the second transition state for Ga–O bond breaking in Ga2O3 wet etching by aqueous HF with H3O⁺ (cluster model Ga(OH)F(H2O)-OGa(OH)2(H2O)) (3 further explicit waters, etchant at 1 mol/L, its parts already together, a path on which the metal first binds the new group; at this point: Ga-O breaks and H transfer) was studied in B3LYP-D4/C-PCM, where its Ga–O_LG distance (LG: leaving group) equals 2.451 Å and its imaginary-mode frequency νi (magnitude) equals 240 cm⁻¹.
rutile TiO2 with 1 Mg for Ti and 1 W for Ti in 8 formula units (lowest arrangement found, stress-free, space group P1, the ideal rutile cell's axes a ≤ b) was studied in DFT (PBEsol) (remark: not checked against measurements; the cell is polar, so this may be a frozen ferroelectric's response; undoped rutile TiO2 comes out much too soft; includes local shifts around the defects), where its ionic polarization calculated from formal charges equals 12.5 μC/cm2.
Within DFT (r2SCAN), vanadium (V, which isn't a vacancy) on Ga's site in InGaZnO4 [P2/m] (with its cations ordered, in its lowest form at each charge) (remark: not checked against measurements) is found to have a V_rel (q = +1, EF = VBM) of 3.0 Å³ and a defect relaxation volume in charge state +1 at EF = E_CBM of 6.2 Å³.
Antisite disorder in Mo3Al [Pm-3n] (long-range order parameter 0.50, where 1 is ordered and 0 random) was studied in r2SCAN on PBEsol geometries, where its DOS at EF equals 0.60 states/(eV atom) and its ΔE per atom with respect to the ideal crystal equals 0.187 eV atom⁻¹.
Within DD-PBE0, a peroxide center from intrinsic hole trapping (q = +2) in amorphous indium-gallium-zinc oxide with a metal atom ratio of 10:1:1 (within a few Å of an O site at EV, original bond distances 1.89 Å (Ga–O) and 2.10/2.25/2.38 Å (In–O)) (remark: a learned potential made the glass; not checked against measurements, and a related check on crystals missed; one site in one model; includes a lasting rearrangement of the glass) is found to have a (+2/0) defect level below the bottom of the conduction band of 1.50 eV and a (+2/0) defect level above the top of the valence band of 1.35 eV.
Within r2SCAN+rVV10//rev-vdW-DF2, the reaction CH3CH* → CH3* + CH* on Ni-terminated δ-Ni2Si(100) (axes b < a < c) (remark: the same calculation in rev-vdW-DF2 missed its lab check) is found to have a barrier height from the adsorbed reactant to the transition state of 1.16 eV.
Cd on W's site in 2H-WSe2 [P63/mmc] was studied in r2SCAN+rVV10 with HSE06 band edges (remark: such peaks were too low in GaN), where its Eem (radiative e⁻ capture, initial charge 0) equals 1.00 eV.
Within RPBE//rev-vdW-DF2, the reaction TiCpCl* → TiCl* + (Cp)* on Al-terminated γ-TiAl(110) (remark: may include the slab's own magnetism; the saddle has no imaginary mode on a rigid slab) is found to have a barrier height from the adsorbed reactant to the transition state of 1.64 eV.
Within hybrid DFT (HSE06), Ta on Si's site in zinc-blende SiGe [F-43m] (an ordered alloy, net spin 0 μB at charge +1 and 1 μB at charge 0, in a metastable form at charge +1) (remark: such barriers missed their lab check, and real ones can be far lower) is found to have a classical activation energy for hole capture at charge 0, from the CC diagram of 0.03 eV and a Marcus-theory energy barrier to hole capture, initial charge 0 of 0.03 eV.
Within r2SCAN+rVV10, GaN(0001) (0.75 ML OH and 0.25 ML H2O filling the Ga top sites) + 5.7 HCl adsorbed per nm² (1.05 nm² slab cell) (remark: a rebuilt layer, which a real surface needn't reach; from a provisional projection; the polar slab has an unscreened field; the starting surface has a lower form) is found to have a mean pre-modification ICOHP of the unbroken back bonds to Ga for a lifted surface N atom that binds 1 added H of -5.64 eV and a bond-averaged ICOHP after modification between a lifted surface N bound to 1 added H and the Ga neighbours to which it is still back-bonded of -4.25 eV.
Cleavage along a (111) plane doped with Sb at Al sites in aluminum (Al) [Fm-3m, No. 225] (Γ_Sb = 3.63 nm⁻² (1 per 4 primitive 2D cells), cell charge q = 0, cleavage between atomic planes spaced by 2.30 Å, pre-cleavage state with Sb in the host) was studied in DFT (r2SCAN), where its Sb Bader charge equals -1.72 e, its d_min(Sb-Al) equals 2.82 Å and its elongation along the sheet normal equals 0.17 Å.
nonpolar o-HfO2 (Pbcn) with a cation-site Sn fraction of 6.25% and uncompensated vacancies on 1.56% of the O sites (zero external stress, random alloy modelled by one Hf30Sn2O63 SQS) was studied in DFT (LDA) (remark: not checked against measurements), where its shortest cell edge in the pseudocubic setting equals 4.884 Å, its intermediate pseudocubic lattice constant equals 5.144 Å and its longest edge of the pseudocubic cell equals 5.632 Å.
Al-doped rutile TiO2 with 2 Al replacing Ti and 1 O vacancy per 8 formula units (film orientation: (101), biaxial strain: -2%, space group: P1, configuration: lowest in energy found) was studied in r2SCAN+rVV10 (remark: not checked against measurements), where its effective co-ordination number of titanium equals 5.4, its maximum titanium offset with respect to its site in the ideal structure equals 0.42 Å and its maximum oxygen offset with respect to its site in the ideal structure equals 0.28 Å.
Within ωB97M-V//ωB97X-D3(BJ), gas-phase TaCl5(AsH3) fragmenting into TaCl4(AsH3) and atomic chlorine (remark: not checked against measurements) is found to have a bond strength (BDE, 0 K) of 3.55 eV.
Within r2SCAN+rVV10//rev-vdW-DF2, Si(CH3)3(OH)(ads) → Si(CH3)3(ads) + OH(ads) on Mo(110) (remark: the same calculation in rev-vdW-DF2 missed its lab check) is found to have a barrier height from the adsorbed reactant to the transition state of 0.46 eV and a transition-state energy relative to the gas-phase reactant of -0.70 eV.
The reaction HfCl4 → HfCl3* + Cl* at a full inhibitor layer of acetylacetone (enol) (bound by Hacac → C5H7O2* + ½ H2; 2.7 per nm²) on clean (110) surface of tungsten (A = 1.48 nm², P = 10 Pa) was studied in transition-state theory on optB88-vdW//r2SCAN+rVV10 (remark: not checked against measurements; from a constrained structure, not a true saddle; the product can fall back, so it assumes a further step that takes 1 s; the top may be a constrained point on the way into the layer; with estimated vibrations), where its base-10 logarithm of the per-site net rate in s⁻¹ at 150 °C, assuming no competing reactions equals -12.8, its base-10 logarithm of the per-site net rate in s⁻¹ at 250 °C, assuming no competing reactions equals -13.0 and its base-10 logarithm of the per-site net rate in s⁻¹ at 350 °C, assuming no competing reactions equals -13.1.
Within DFT (r2SCAN), a regular Si-Si bond with added F near the interface of Si4O5N2 on Si(001) (d_int = 1.0 Å (in Si, from interface #1)) (remark: one site in one model; the defect moves or rebonds away from this site; the same calculation in HSE06 missed its lab check) is found to have a Fermi energy relative to the Si VBM at which charge states +1 and 0 are equally stable of 0.74 eV.
NiAs-type PtBi [P63/mmc] was studied in r2SCAN+SOC + Boltzmann transport (remark: the same calculation in r2SCAN missed its lab check), where its electron mean free path λ along a at 295 K, from the ρλ product and the phonon-limited resistivity equals 7.13 nm, its c-axis electron mean free path at 295 K, ρλ/ρph equals 6.78 nm, its electron mean free path along [100], weighted by contribution to the current, at 295 K equals 7.42 nm and its current-weighted electron mean free path along the c axis at 295 K equals 7.63 nm.
The reaction EtOH → OEt* + H* (by O-H scission, opening one of the surface's Si-N bonds; EtOH = ethanol) on amorphous Si3N4 with 4.3 NH2 and 4.3 NH per nm² (1.16 nm² cell, gas at 10 Pa) was studied in transition-state theory on r2SCAN+rVV10 (remark: this method missed its lab check on sticking probabilities; its edge-sharing tetrahedra may be unusually reactive; one patch of a glass that a learned potential made; the slab has a lower form), where its Arrhenius parameter Ea for the rate constant from the adsorbed state at 250 °C equals 1.24 eV, its log10(A / s⁻¹) for the reaction from the adsorbed state at 250 °C equals 11.8, its log10 k_fwd (k_fwd in s⁻¹, adsorbed reactant) at 250 °C equals -0.2, its log10 of the reverse rate constant in s⁻¹ at 250 °C equals -1.5 and its log10 of the site-normalised forward rate (s⁻¹) at 250 °C, reverse step neglected equals -4.8.
Within hybrid DFT (HSE06), a Si interstitial defect in GeAsSe [Pnna, No. 52] (remark: a charge may not be stable; a lower state may be missing; this method missed its lab check) is found to have a (+4/+2) defect level above the top of the valence band of 0.11 eV and a (+4/+2) defect level below the bottom of the conduction band of 2.20 eV.
Within DFT (r2SCAN), Al-doped Si3Ge (P-4m2, 1.5×10²¹ cm⁻³, 4.17% of Si sites substituted) (ordered alloy, periodic array of neutral dopants, site beside 2 Si and 2 Ge, at the undoped r2SCAN lattice, site symmetry mm2) (remark: not checked against measurements; another form is close in energy, and other methods may prefer it) is found to have a relative c-axis expansion expected on cell optimization of 0.266 %, a basal-plane strain upon cell relaxation of 0.235 %, a solute lattice expansion coefficient (linear strain per solute number density) of 1.63 Å³ and a calculated band gap change due to dopant-induced lattice strain alone of 0.015 eV.
Within harmonic transition-state theory on optB88-vdW//rev-vdW-DF2, the reaction Rh(C2H4)2(Cp)* → Rh(cyclo[CCHCHCHCH])(C2H4)2* + H* on Rh(111) precovered with 12.7 H per nm² (slab cell with a surface area of 1.57 nm²) (remark: the same calculation in rev-vdW-DF2 missed its lab check on clean surfaces' barriers; any barrier to entering the layer is left out; may be too fast, as any rise to the separated fragments isn't counted) is found to have a common logarithm of the reaction probability per surface collision from the gas phase at 300 °C, layer blocking not included of 0.0.
Al(N(CH3)2)Cl2 adsorbate on CoAl(110) with mixed Al/Co termination was studied in optB88-vdW//rev-vdW-DF2 (remark: the same calculation in rev-vdW-DF2 missed its lab check; some starts fell apart, so it may be short-lived), where its binding energy to the surface (negative if bound) equals -2.35 eV and its E_f [Al(s)/CH4(g)/NH3(g)/HCl(g)/H2(g) references] equals -3.19 eV.
W_4 on bare Si(100)-p(2×2) with tilted (buckled) dimers (most stable cluster geometry obtained, surface reaction not included) was studied in DFT (PBEsol) (remark: the same calculation in r2SCAN+rVV10 missed its lab check; may include a change of the surface itself; an atom lies within the surface; a much lower form may have been missed; rests on an intact structure that is metastable against reacting with the surface; the flat form isn't level), where its energy released per atom when isolated adatoms aggregate into the cluster (positive if exothermic) equals 0.81 eV and its energy required to detach a single atom from the cluster onto the bare surface as an isolated adatom equals 1.61 eV.